Relaxed structures from a DFT study of interstitial C near the interface of Al2O3 on 4H-SiC(0001)

They can include metastable forms and reference structures, such as a clean host or a free molecule. Learned potentials proposed many of the starting structures, and made any amorphous part.

A periodic cell (Al100C151H8O162Si150, charge -1, net moment 1 μB), relaxed in HSE06:
571
Lattice="10.6706 11.0892 0 -11.5242 11.0892 0 0.2194 0.2714 24.2736" pbc="T T T"
C 5.585 9.623 0.122
C -3.356 11.871 0.129
C 7.746 11.877 0.119
C -7.257 15.459 0.087
C -0.778 3.07 0.231
C -3.791 3.733 0.22
C -4.617 6.64 0.234
C 3.425 7.487 0.179
C 0.432 8.191 0.207
C -5.517 9.607 0.188
C 2.57 10.47 0.203
C -1.208 14.159 0.224
C -4.22 14.82 0.212
C 3.848 15.513 0.185
C -5.033 17.727 0.157
C 0.011 19.275 0.223
C -2.822 19.994 0.184
C 0.056 0.081 0.28
C -7.675 7.498 0.283
C -2.423 8.896 0.256
C -8.516 10.458 0.277
C -0.379 11.167 0.289
C -6.357 12.577 0.316
C 4.741 12.595 0.314
C 2.203 2.315 0.365
C 1.289 5.219 0.367
C -1.641 5.963 0.435
C 1.78 13.412 0.368
C 0.857 16.308 0.373
C -2.071 17.053 0.428
Si 4.722 6.117 0.617
Si 6.926 8.397 0.685
Si -2.495 2.508 0.799
Si -6.364 6.176 0.776
Si -4.207 8.384 0.8
Si 3.896 9.209 0.794
Si 9 10.668 0.842
Si -5.046 11.335 0.814
Si 6.052 11.338 0.794
Si -2.929 13.599 0.798
Si -5.93 14.334 0.831
Si 0.454 1.826 0.892
Si -3.369 5.434 0.912
Si 1.714 7 0.855
Si -7.183 9.192 0.91
Si -10.23 9.885 0.888
Si 0.871 9.884 0.877
Si -2.103 10.667 0.862
Si 0.023 12.916 0.885
Si 5.174 14.344 0.852
Si -3.809 16.53 0.894
Si 1.274 18.084 0.882
Si 2.64 4.035 0.989
Si -1.184 7.685 0.995
Si -8.042 12.144 0.985
Si 3.055 12.14 0.969
Si 2.201 15.128 1.006
Si -1.622 18.775 0.989
Si -0.39 4.727 1.062
Si -0.827 15.816 1.06
C 4.71 6.122 2.464
C 6.951 8.453 2.574
C 3.869 9.226 2.647
C -2.5 2.511 2.729
C -6.367 6.213 2.712
C -4.192 8.425 2.718
C 9.023 10.658 2.743
C -5.059 11.371 2.729
C 6.039 11.374 2.718
C -2.934 13.604 2.728
C -5.93 14.345 2.74
C 0.488 1.794 2.783
C 2.62 4.016 2.839
C -3.366 5.459 2.795
C 1.766 6.963 2.768
C -1.212 7.696 2.847
C -7.212 9.191 2.781
C -10.189 9.913 2.777
C 0.922 9.912 2.773
C -2.077 10.656 2.759
C -8.057 12.133 2.829
C 3.04 12.133 2.816
C 0.058 12.884 2.779
C 5.171 14.346 2.755
C -3.81 16.562 2.784
C 1.315 18.044 2.784
C -1.659 18.788 2.844
C -0.375 4.734 2.891
Si 5.185 7.888 2.926
C 2.183 15.103 2.851
C -0.818 15.822 2.889
Si -1.23 1.29 3.394
Si -2.097 4.224 3.437
Si -5.082 4.984 3.392
Si 3.091 5.768 3.407
Si -2.934 7.193 3.411
Si -5.914 7.936 3.361
Si -8.916 8.68 3.414
Si 2.223 8.68 3.405
Si -0.79 9.432 3.418
Si 7.31 10.14 3.354
Si -3.783 10.15 3.38
Si -6.758 10.899 3.415
Si 4.34 10.882 3.392
Si -9.772 11.636 3.421
Si 1.326 11.635 3.415
Si -1.663 12.386 3.395
Si -4.645 13.11 3.365
Si 6.462 13.102 3.367
Si -7.615 13.871 3.436
Si 3.479 13.863 3.433
Si -2.548 15.324 3.434
Si -5.54 16.101 3.368
Si 2.614 16.837 3.42
Si -3.403 18.3 3.4
Si -1.232 20.52 3.417
Si 0.92 3.503 3.463
Si 0.078 6.473 3.463
Si 0.473 14.591 3.463
Si -0.382 17.561 3.464
C 5.037 7.439 4.569
C -1.227 1.294 5.295
C 0.908 3.492 5.338
C -2.088 4.237 5.321
C 3.019 5.704 5.323
C 0.065 6.471 5.339
C -2.936 7.202 5.301
C -5.921 7.939 5.27
C 2.219 8.69 5.316
C -0.792 9.434 5.308
C -3.786 10.15 5.279
C 7.321 10.161 5.269
C -6.773 10.894 5.301
C 4.312 10.911 5.293
C -9.767 11.632 5.309
C 1.328 11.641 5.306
C -1.66 12.387 5.295
C -4.648 13.102 5.275
C 6.453 13.11 5.276
C -7.627 13.852 5.321
C 3.469 13.866 5.317
C 0.478 14.595 5.338
C -2.53 15.337 5.32
C -5.513 16.052 5.294
C 5.592 16.078 5.289
C 2.612 16.827 5.311
C -0.382 17.558 5.34
C -3.4 18.318 5.309
C 1.759 19.768 5.306
C -1.228 20.521 5.306
C 5.197 8.066 5.827
Si 0.478 1.774 5.937
Si -0.37 4.738 5.943
Si -3.367 5.478 5.923
Si 4.736 6.23 5.932
Si 1.785 6.953 5.949
Si -1.224 7.704 5.928
Si -4.217 8.432 5.917
Si -7.2 9.17 5.921
Si 0.92 9.91 5.935
Si -2.084 10.659 5.917
Si 9.014 10.662 5.918
Si -5.065 11.383 5.912
Si 6.028 11.378 5.909
Si -8.056 12.129 5.927
Si 3.036 12.139 5.925
Si 0.048 12.867 5.937
Si -2.955 13.61 5.924
Si 8.152 13.602 5.926
Si -5.915 14.348 5.928
Si 5.184 14.35 5.918
Si 2.188 15.098 5.937
Si -0.818 15.828 5.944
Si -3.828 16.578 5.923
Si 4.322 17.312 5.923
Si 1.329 18.048 5.944
Si -1.676 18.797 5.931
Si 0.479 20.999 5.933
Si 2.613 3.998 5.952
Si 6.926 8.495 6.061
Si 3.869 9.249 6.072
C 0.483 1.772 7.822
C 2.616 3.988 7.841
C -0.374 4.736 7.828
C -3.357 5.485 7.804
C 1.768 6.952 7.839
C -1.227 7.708 7.807
C -4.223 8.433 7.804
C -7.206 9.171 7.816
C 0.91 9.91 7.827
C -2.091 10.66 7.803
C 9.012 10.658 7.813
C -5.078 11.378 7.799
C 6.02 11.382 7.805
C -8.059 12.126 7.812
C 3.034 12.139 7.817
C 0.052 12.867 7.822
C -2.956 13.608 7.815
C 8.148 13.605 7.816
C -5.915 14.345 7.82
C 5.187 14.356 7.807
C 2.189 15.095 7.822
C -0.81 15.826 7.828
C -3.795 16.579 7.812
C 4.325 17.312 7.812
C 1.334 18.038 7.828
C -1.658 18.798 7.815
C 0.484 20.99 7.818
C 4.736 6.174 7.883
C 6.917 8.455 7.926
C 3.858 9.218 7.941
Si -0.81 3.002 8.433
Si -1.652 5.987 8.441
Si -2.517 8.931 8.435
Si -0.377 11.133 8.435
Si -3.386 11.878 8.436
Si 7.716 11.876 8.443
Si -6.346 12.623 8.427
Si 4.75 12.628 8.427
Si 1.764 13.371 8.447
Si -1.246 14.092 8.434
Si 3.903 15.584 8.435
Si -2.092 17.078 8.447
Si -0.799 22.222 8.436
Si 1.34 5.223 8.464
Si -4.634 6.708 8.45
Si 3.476 7.44 8.483
Si 0.483 8.179 8.457
Si -5.499 9.658 8.455
Si 5.6 9.671 8.508
Si -8.485 10.41 8.451
Si 2.591 10.437 8.511
Si -9.331 13.36 8.453
Si -4.218 14.868 8.456
Si 6.89 14.866 8.452
Si -7.2 15.565 8.479
Si 0.901 16.314 8.456
Si -5.078 17.791 8.482
Si 3.04 18.537 8.451
Si 0.049 19.264 8.452
Si -2.921 20.028 8.496
C -0.824 2.987 10.313
C -1.638 6.005 10.314
C -4.629 6.703 10.334
C -2.525 8.94 10.314
C -0.375 11.121 10.319
C -3.41 11.871 10.333
C 7.693 11.872 10.344
C -6.347 12.633 10.3
C 4.749 12.643 10.303
C -1.258 14.077 10.315
C 3.905 15.579 10.329
C -2.067 17.094 10.322
C 3.031 18.531 10.348
C 0.061 19.251 10.348
C -0.793 22.206 10.32
C 1.331 5.205 10.376
C 3.456 7.444 10.388
C 0.485 8.169 10.355
C -5.512 9.649 10.361
C 5.589 9.662 10.414
C -8.486 10.422 10.358
C 2.594 10.445 10.407
C -9.327 13.363 10.365
C 1.769 13.378 10.36
C -4.204 14.887 10.377
C 6.901 14.89 10.367
C -7.199 15.557 10.374
C 0.902 16.297 10.361
C -5.057 17.788 10.376
C -2.931 20.032 10.363
Si 0.474 1.761 10.9
Si -0.408 4.727 10.939
Si -2.104 10.659 10.903
Si 9.006 10.661 10.921
Si 0.043 12.855 10.898
Si -2.974 13.592 10.896
Si 8.133 13.595 10.895
Si -5.901 14.347 10.931
Si 5.201 14.36 10.913
Si 2.201 15.099 10.942
Si -0.835 15.816 10.937
Si 4.34 17.309 10.936
Si 2.624 3.996 10.963
Si -3.308 5.546 11.029
Si 4.761 6.209 10.968
Si 1.753 6.921 10.98
Si -1.24 7.726 10.959
Si -4.222 8.42 10.991
Si 6.882 8.419 11.023
Si -7.22 9.163 10.953
Si 3.872 9.172 10.981
Si 0.896 9.889 10.969
Si -5.124 11.377 10.976
Si 5.979 11.393 10.998
Si -8.033 12.153 10.961
Si 3.058 12.171 10.976
Si -3.734 16.628 11.046
Si 1.33 18.009 10.963
Si -1.656 18.81 10.978
Si 0.482 20.97 10.95
H 0.489 1.716 12.375
H 0.068 12.807 12.374
H 4.311 17.282 12.427
O -0.529 4.66 12.521
H 4.723 6.178 12.462
O -2.026 10.741 12.537
O -0.932 15.747 12.52
O 2.769 4.011 12.647
O 1.824 6.876 12.647
O -1.355 7.904 12.613
O -4.187 8.285 12.589
O 6.925 8.275 12.621
O -7.35 9.252 12.607
O 3.744 9.274 12.637
O 0.866 9.688 12.614
O 9.084 10.746 12.553
O -5.351 11.416 12.605
O 5.751 11.472 12.632
O -7.887 12.245 12.639
O -3.093 13.53 12.56
O 8.016 13.54 12.559
O -5.902 14.274 12.605
O 5.2 14.298 12.587
O 2.366 15.121 12.623
O 1.414 17.962 12.627
O -1.757 18.976 12.633
O 0.46 20.771 12.596
O -3.1 5.716 12.659
O 3.211 12.278 12.652
O -3.492 16.777 12.679
Al -2.985 7.429 13.548
Al -6.852 10.826 13.468
Al 4.235 10.855 13.486
Al 3.622 14.026 13.545
Al -7.498 14.001 13.559
Al -2.17 15.21 13.647
Al -3.387 18.513 13.565
Al -1.737 4.094 13.658
Al 2.01 8.497 13.682
Al -0.943 9.446 13.684
Al -1.971 12.145 13.742
Al 6.486 13.447 13.741
Al 1.588 19.581 13.666
Al -1.347 20.528 13.691
Al 9.149 12.136 13.756
Al -4.614 13.464 13.76
Al 2.554 5.429 13.933
Al 2.124 16.517 13.923
O -0.763 2.618 14.138
O -1.208 13.716 14.129
O -0.647 11.123 14.421
O 10.488 11.122 14.415
O -3.353 3.772 14.584
O -2.404 8.906 14.614
O -8.377 10.145 14.594
O 2.71 10.151 14.617
O -3.574 12.123 14.602
O 7.541 12.124 14.606
O -6.384 13.05 14.643
O 4.72 13.069 14.64
O -3.78 14.868 14.595
O -2.81 19.999 14.62
O 3.935 4.402 14.734
O 2.872 7.094 14.733
O 3.512 15.499 14.723
O 2.451 18.177 14.721
O 0.474 8.8 14.789
O 0.058 19.865 14.776
Al 1.063 11.031 14.881
Al -10 11.051 14.877
O 1.565 12.743 14.905
O -9.494 12.765 14.891
O 1.269 4.554 14.963
O 0.842 15.635 14.954
O -1.75 16.316 15.049
Al 0.712 2.805 15.057
O -1.325 5.215 15.052
O -5.951 10.47 15.135
Al 0.264 13.886 15.055
O -3.463 6.819 15.235
O 5.13 10.509 15.157
O -3.882 17.914 15.243
Al -3.134 5.138 15.716
Al -3.555 16.235 15.723
Al -4.419 11.187 15.777
Al 6.685 11.2 15.781
Al 0.142 5.491 15.979
Al -0.28 16.576 15.974
Al -7.278 9.621 16.061
Al 3.808 9.629 16.078
Al -2.951 8.384 16.217
Al -6.789 12.471 16.246
Al 4.316 12.464 16.238
Al -3.371 19.482 16.219
Al -7.087 15.486 16.42
Al 4.016 15.483 16.409
Al 2.833 7.171 16.488
Al 2.415 18.255 16.477
O -0.134 2.4 16.636
O 0.966 6.901 16.618
Al 0.365 8.627 16.613
O -10.511 10.678 16.621
O 0.564 10.674 16.635
O -0.591 13.493 16.635
O 0.551 17.979 16.619
Al -0.049 19.709 16.601
O -6.569 8.011 16.824
O 4.522 8.016 16.821
O -8.785 8.885 16.84
O -5.303 15.47 16.765
O 5.8 15.47 16.758
O 2.305 8.892 16.873
O -3.736 10.018 16.894
O 7.367 10.024 16.885
O -5.13 12.473 16.894
O 5.973 12.481 16.897
O -7.63 11.123 17.022
O 3.462 11.133 17.046
O -7.478 13.866 17.14
O 3.619 13.865 17.124
O -1.403 8.457 17.158
O -1.817 19.548 17.153
O -2.209 5.075 17.316
O 3.245 5.541 17.268
O -2.633 16.174 17.316
O 2.828 16.627 17.259
Al 0.237 0.951 17.559
O 0.346 4.713 17.637
Al -0.213 12.046 17.556
O -0.08 15.797 17.631
Al -1.058 3.575 17.749
O -3.811 7.45 17.712
Al -4.688 14.04 17.694
Al 6.421 14.045 17.696
O -4.24 18.55 17.707
Al -1.498 14.674 17.752
Al -9.177 10.439 17.856
Al 1.902 10.461 17.866
O -3.008 13.732 18.09
O 8.103 13.728 18.087
Al -5.471 7.785 18.203
Al 5.621 7.788 18.203
Al 1.877 5.167 18.418
Al -2.46 6.483 18.359
O -9.678 12.184 18.377
O 1.396 12.211 18.37
Al 1.451 16.265 18.404
Al -2.878 17.595 18.353
O -1.459 11.245 18.539
O 9.647 11.236 18.519
O 0.569 9.06 18.62
Al -8.248 13.198 18.581
Al 2.842 13.209 18.563
O 0.163 20.154 18.609
Al -3.969 10.317 18.681
Al 7.121 10.321 18.67
O -5.548 9.483 18.89
O 5.535 9.502 18.863
Al -1.206 9.064 18.985
Al -1.618 20.186 18.975
O -0.464 2.618 19.228
O 2.371 3.553 19.203
O -0.911 13.729 19.239
O 1.944 14.652 19.196
O -8.397 9.985 19.348
O -1.286 7.24 19.428
O 2.654 10.048 19.382
Al -2.388 12.565 19.4
Al 8.722 12.553 19.392
O -5.368 14.551 19.361
O 5.735 14.557 19.361
O -1.694 18.341 19.418
O -5.74 6.465 19.52
O 5.358 6.461 19.506
O -4.159 11.904 19.547
O 6.946 11.907 19.54
O -6.919 12.267 19.466
O 4.167 12.293 19.471
O -2.908 9.308 19.618
O 8.183 9.302 19.589
Al 4.292 10.479 19.648
O 1.679 6.433 19.685
Al -6.788 10.463 19.676
O 1.27 17.52 19.68
O -2.97 5.515 19.764
Al 1.774 8.408 19.817
O -3.389 16.62 19.753
Al 1.349 19.507 19.839
Al -5.046 16.213 19.93
Al -4.626 5.122 19.951
Al 1.006 2.835 20.117
Al 0.573 13.937 20.104
O 3.408 8.149 20.519
Al -5.614 13.136 20.451
Al 5.482 13.146 20.453
O -7.73 8.118 20.622
Al -1.68 6.286 20.93
Al -2.085 17.385 20.913
O -1.31 20.83 20.879
O -0.89 9.71 20.962
O -10.012 12.447 21.03
O 1.066 12.471 21.041
Al -6.672 6.888 21.067
Al 4.408 6.9 21.056
O 0.671 4.173 21.197
O -1.925 12.257 21.202
O 9.19 12.263 21.199
O 0.254 15.269 21.198
Al 1.491 5.808 21.43
Al -2.579 9.19 21.419
Al 8.551 9.202 21.378
O -6.589 10.313 21.44
O 4.521 10.335 21.41
Al 1.088 16.891 21.427
O 1.367 9.024 21.503
Al -0.391 11.367 21.5
Al 10.723 11.355 21.492
O 0.934 20.176 21.528
O 3.407 5.465 21.579
O -7.135 13.611 21.589
O 3.985 13.653 21.603
O 2.997 16.556 21.608
O -0.095 6.824 21.743
O -2.826 7.401 21.712
O -0.489 17.924 21.73
O -3.219 18.511 21.695
O -4.654 5.146 21.786
O 5.734 7.881 21.822
O -4.333 13.43 21.791
O 6.769 13.428 21.789
O -5.062 16.24 21.759
O -5.376 7.871 21.867
O 7.296 10.361 21.947
O -1.858 4.689 22.02
Al 3.025 9.344 21.979
O -3.833 10.359 21.974
O -2.277 15.791 22.01
Al -8.072 9.316 22.051
Al -8.567 12.502 22.137
Al 2.539 12.552 22.11
Al 5.771 9.602 22.44
Al -3.277 12.035 22.389
Al 7.834 12.037 22.377
Al -3.445 3.954 22.529
Al -0.006 8.508 22.535
Al -5.347 9.592 22.498
Al -3.872 15.052 22.52
Al -4.62 17.879 22.52
Al -4.215 6.783 22.58
Al -7.624 15.116 22.577
Al 3.514 15.154 22.629
Al -0.399 19.575 22.559
Al -0.262 4.212 22.746
Al -0.687 15.309 22.743
O 3.492 8.027 23.04
O -8.337 10.94 23.048
O 2.717 10.971 22.98
O -7.578 8.038 23.145
O -1.738 9.133 23.13
O -0.062 11.437 23.148
O -11.111 11.476 23.141
O -2.092 20.261 23.076
O 2.574 2.787 23.177
O 1.229 5.256 23.226
O 2.178 13.91 23.187
O 0.8 16.353 23.231
H -6.169 12.839 23.497
H 4.937 12.866 23.494
H -1.37 6.282 23.62
H -1.802 17.37 23.614
